Simulation summary

We ran LDA on Ge3Si3N8 [P-6] (remark: doubtful: it includes the strain energy of another functional's geometry) and found that its formation energy is -0.90 eV/atom.

When RbGaF4 [I-4m2] is calculated with LDA, the formation energy is -2.82 eV/atom.

We ran LAK on IrPt2NiSi2 [R-3m, no. 166] (remark: doubtful: it includes the strain energy of another functional's geometry) and found that its formation energy is -0.06 eV/atom.

We ran GGA-PBE on Dy3CoHg2 [Fd-3m, no. 227] and found that its formation energy is -0.16 eV/atom.